Calculated properties

With GGA-PBEsol, we obtain for Rh (space group Fm3̄m) (tensile axis ∥ [221], all other σij = 0) (remark: not checked against measurements; in r2SCAN an instability sets in before the peak) an engineering strain corresponding to the ideal tensile strength of 10 %. With RPBE on r²SCAN geometries, we obtain for one impact of a neutral 25 eV Ar atom on α-cristobalite SiO2(101) with 4.9 Si-H per nm² (incident along the normal, on a line that passes 0.66 Å from H 0.8 Å above the top and 1.16 Å from Si 0.5 Å below the top, slab at 0 K, at the moment of the greatest force on the projectile) (remark: not checked against measurements; one trajectory, not a mean) an E_pot relative to the resting slab plus the isolated projectile of 13.83 eV. With rev-vdW-DF2//r²SCAN+rVV10, we obtain for the reaction Al(acac)* + F* + Hacac(g) → Al(acac)2* + HF(g) at a top Al atom (originally bonded to 3 F and 3 O) on fluorinated (0001)-oriented alpha-phase Al₂O₃, fluorine areal density 10.2×10¹⁴ cm⁻² (restructured surface, 1.37 nm² supercell) (remark: not checked against measurements; crowded by its periodic images; the surface has many rebuilt forms, and lower ones may exist) a reaction energy of the ligand uptake step of -0.33 eV. With r²SCAN, we obtain for a freestanding 2.99-nm-thick (111)-oriented thin film of HfN (space group Fm3̄m) (23-atomic-layer slab with two Hf-terminated surfaces) (remark: not checked against measurements) an energy per atom relative to the bulk crystal at 0 K (excess atoms referenced to Hf metal) of 0.098 eV atom⁻¹ and a nominal-area surface energy γ (0 K, excess atoms at the chemical potential of bulk Hf metal) of 2.05 J m⁻². With TASK on r²SCAN geometries, we obtain for MgZnO₂:In (Pmc2₁, No. 26) with In substituting for 3.12% of the Zn (6.6×10²⁰ cm⁻³) (ordered alloy, periodically repeated neutral dopants, lattice constants fixed at the undoped r2SCAN values, no SOC) (remark: not checked against measurements) a M_rms·V_cell for dopant scattering of electrons (q = 0.56 Å⁻¹, states 0.78 eV from Ec) of 290 eV Å³. With RPBE//rev-vdW-DF2, we obtain for IrCl₃ on CO-precovered Ir(111) (7.8 CO/nm²) (periodic surface cell of 1.03 square nanometres) (remark: the same calculation in rev-vdW-DF2 missed its lab check on clean surfaces; the layer rearranges into a higher form than its reference, and a lower one may exist; it may split as it lands) a change in adsorption energy relative to the clean surface (positive = weaker binding) of 2.28 eV. Calculations on interstitial Pt in InAlP2 (space group P-4m2) with HSE (remark: a lower state may be missing; this method missed its lab check on levels) yield a ZPL energy for electron capture by the +1 charge state of 1.79 eV, a Franck–Condon shift for electron capture at charge +1 of 0.41 eV, an average phonon energy for electron capture in charge state +1 of 25 meV, a lower-bound Huang-Rhys factor for capture of an electron by the defect with charge +1 of 16.3, a classical barrier height Eb for radiationless electron capture at defect charge +1 of 1.18 eV and a vertical emission energy for radiative electron capture by the +1 state of 1.38 eV. Calculations on PtSSe/PtS₂ heterobilayer (top/bottom) in AbC/AcB stacking, upper layer Se-Pt-S bottom to top (sites labeled bottom to top, uppercase for anions and lowercase for cations, strained to the same lattice parameter) with optB86b-vdW (remark: not checked against measurements) yield a potential step (top vacuum minus bottom vacuum) of -412.4 mV, a rigid-layer shear mode frequency of 20.5 cm-1 and an ω_LBM (rigid layers) of 29.1 cm-1. With RPBE//rev-vdW-DF2, we obtain for MoO₂Br₂ on the (321) surface of molybdenum precovered with 6.3 bromine atoms per nm² (periodic surface cell of 1.11 square nanometres) (remark: the same calculation in rev-vdW-DF2 missed its lab check on clean surfaces; the layer rearranges into a higher form than its reference, and a lower one may exist) a surface binding energy of the adsorbate, Eb (negative if bound) of -0.83 eV. Calculations on vacancy-mediated migration of tin in Ni₂Si (space group Pnma) (Ni-site species + V_Ni pair, cell setting with b < a < c) with PBEsol on r²SCAN geometries (remark: not checked against measurements) yield an Eb(solute–vacancy), with Eb > 0 for attraction of 0.54 eV. Calculations on the ligand transfer Cl* + Hhfac → hfac* + HCl, which hands hfac to a top Ga atom (originally bonded to 3 N and 2 Cl) on GaN(0001), with three Cl for every four top Ga atoms (1.05 nm² cell) with RPBE//r²SCAN+rVV10 (remark: r2SCAN+rVV10 missed its lab check on barriers; a higher saddle may lie on the way; a lower path may exist; the polar slab has an unscreened field) yield an activation energy from the adsorbed state of 3.15 eV and a saddle-point energy relative to the separated reactants of 3.43 eV. With HSE, we obtain for the phosphorus-silicon pair (P_{In}–Si_{In}) in ZB InP (charge +2, spin 1/2, about Cs symmetry, nucleus: In with 4 P at 2.54 to 2.63 Å, 6.7 Å from the atom with the most spin) a Voronoi atomic spin population ρ of 0.025 electrons, a PAW-sphere s spin population of the atom of 0.006 electrons, a p-orbital spin population in the atom's PAW sphere of 0.019 electrons and a d contribution to the site's PAW-sphere spin magnetisation of 0.004 electrons.